DFT results

compound  space group  system  theory  result
GaSc2N3  P-3m1  Al incorporated on the Ga sublattice, site fraction 1/4  HSE06  computed maximum gap around the Fermi energy 1.765 eV; computed highest occupied to lowest unoccupied eigenvalue gap 1.765 eV
ordered Ta0.5Nb0.5As  Imm2  (010) face, thickness t = 3.4 Å  LAK  ionization potential 4.94 eV